{"formula": "pyrite-type PbO2", "sg": "Pa-3", "case": "(311) surface, ending in O over Pb2O2", "xc": "r2SCAN", "direction-averaged surface stress (tensile positive) [N/m]": 0.0}
{"formula": "AgMg2InSe4", "sg": "Cm", "xc": "r2SCAN+rVV10 with HSE06 band edges", "p-type Fermi-level pinning energy relative to the valence band maximum [eV]": 0.39, "EC − EF at the n-type dopability limit [eV]": -0.03}
{"formula": "tetragonal ThRhSi3 (101)", "sg": "I4mm, #107", "case": "top layer a half-occupied layer of Th, then Si", "xc": "r2SCAN", "electron work function [eV]": 3.20}
{"formula": "rhombohedral Mn2InCr3Se8 (10-10)", "sg": "R-3m, #166", "case": "top layer a half-occupied layer of Cr2Se4, then Se, from the bulk band edges", "xc": "r2SCAN", "E_vac − E_CBM [eV]": 5.11}
{"formula": "Fe0.5Rh0.5Ga3", "sg": "P42/mnm", "case": "random alloy", "xc": "r2SCAN", "average sphere-integrated spin moment magnitude per Rh atom [μB]": 0.06, "average sphere-integrated spin moment magnitude per Fe atom [μB]": 1.08}
{"formula": "trirutile cobalt(II) antimonate (001)", "case": "top layer SbO2, then SbO2, from the bulk band edges", "xc": "r2SCAN+U", "ionization potential [eV]": 5.95}
{"formula": "tetragonal Sr5InGe2 (112)", "sg": "I4/mcm, #140", "case": "top layer a half-occupied layer of Sr, then Sr", "xc": "r2SCAN", "electron work function [eV]": 2.36}
{"formula": "monoclinic BaW2TeO9", "sg": "P21, #4", "case": "lanthanum-on-barium substitution (LaBa)", "xc": "r2SCAN with HSE06 band edges", "remark": "further charges may be stable", "ZPL energy for hole capture by the 0 charge state [eV]": 3.64, "Franck–Condon relaxation energy on hole trapping by the 0 charge state [eV]": 0.97, "average vibrational quantum for hole capture by a center of charge 0 [meV]": 73, "classical barrier ΔEb for non-radiative hole capture in the 0 charge state [eV]": 1.86, "emission maximum assuming radiative hole capture by a center of charge 0 [eV]": 2.68, "emission FWHM at room temperature for hole capture in charge state 0 [eV]": 0.66}
{"formula": "Ag6ZrF12", "sg": "R-3", "case": "(0001) surface, ending in 3 F over 3 F and 3 Ag", "xc": "r2SCAN", "surface energy σ [J/m2]": 0.23}
{"formula": "monoclinic Ca2InOsO6 (010)", "sg": "P21/c, #14", "case": "top layer O, then O", "xc": "r2SCAN", "μ_loc (topmost Os atoms) [μB]": 0.59}
{"formula": "tetragonal BiAuOTe (001)", "sg": "P4/nmm, #129", "case": "top layer a half-occupied layer of Au, then Te", "xc": "r2SCAN", "electron work function [eV]": 4.78}
{"formula": "monoclinic Pr(SO4)Cl (010)", "sg": "P21/c, #14", "case": "top layer O (out of SO2), then Cl, SO (out of SO2), O, O, Pr, Pr, O, O and SO2", "xc": "r2SCAN", "surface energy σ [J/m2]": 0.68}
{"formula": "pyrite-type palladium diantimonide (110)", "case": "top layer PdSb, then Sb and, on the other side, top layer Sb, then PdSb", "xc": "r2SCAN", "average surface energy of the two slab faces [J/m2]": 0.91, "azimuthally averaged mean surface stress (tensile > 0) [N/m]": 0.3}
{"formula": "cinnabar-type mercuric selenide (10-12)", "sg": "P3221, #154", "case": "top layer Se, then Hg", "xc": "r2SCAN+rVV10", "direction-averaged surface stress (tensile positive) [N/m]": 0.1}
{"formula": "triclinic Y3NbO7 (210)", "sg": "P-1, #2", "case": "top layer 2 O, then O, O, 2 O and O", "xc": "r2SCAN", "outward relaxation of surface O atoms relative to the slab center [Å]": 0.08}
{"formula": "cubic Hf4CN3 (210)", "sg": "Pm-3m, #221", "case": "top layer Hf2CN, then Hf2N2", "xc": "r2SCAN", "electron work function [eV]": 2.84}
{"formula": "monoclinic ScPaS4", "sg": "C2/m, #12", "xc": "HSE06", "theoretical electronic band gap of a single layer [eV]": 2.63}
{"formula": "tetragonal Sc2Ti2SbAs (101)", "sg": "I4mm, #107", "case": "top layer Ti, then Sc", "xc": "r2SCAN", "electron work function [eV]": 3.22}
{"formula": "AgScSnS4", "sg": "Imma", "case": "(011) surface, ending in half a plane of Sn over Ag, from the bulk band edges", "xc": "HSE06", "ionization potential [eV]": 6.10}
{"formula": "orthorhombic MgNi2O3(O2)", "sg": "Cmcm, #63", "case": "(001)-oriented surface, top layer O, then Ni", "xc": "r2SCAN", "electron work function [eV]": 5.55}
{"formula": "tetragonal BaMnSb2 (001)", "sg": "I4/mmm, #139", "case": "top layer Ba, then Sb", "xc": "r2SCAN+rVV10", "electron work function [eV]": 2.76}
{"formula": "Na4PbO4", "sg": "P-1", "case": "Al on Pb's site", "xc": "r2SCAN with HSE06 band edges", "ZPL (e⁻ capture at q = 0) [eV]": 0.62, "Franck–Condon relaxation energy on electron trapping by the 0 charge state [eV]": 0.75, "average phonon energy ⟨ħω⟩ for electron trapping at a defect of charge 0 [meV]": 51, "lower bound to the Huang-Rhys S factor for electron capture at a centre in charge state 0": 14.6, "classical barrier height Eb for radiationless electron capture at defect charge 0 [eV]": 0.01}
{"formula": "orthorhombic Ba2MgBiSb", "sg": "Cmc21, #36", "case": "oxygen-on-bismuth substitution (OBi), defect formation energy minimized over growth conditions", "xc": "r2SCAN+rVV10 with HSE06 band edges", "defect formation energy at the valence band maximum (q = +1) [eV]": 1.64, "defect formation energy at the valence band maximum (q = 0) [eV]": 2.52, "defect formation energy at the valence band maximum (q = -1) [eV]": 3.83, "defect formation energy at the valence band maximum (q = -2) [eV]": 5.09, "defect formation energy at the valence band maximum (q = -3) [eV]": 6.94}
{"formula": "Cu3Au-type Mn3Ge", "case": "copper dissolved at low concentration", "xc": "r2SCAN", "remark": "it replaces Mn; with a chemical potential of -0.05 eV for the replaced atom", "enthalpy of solution from the pure element [eV]": 0.22}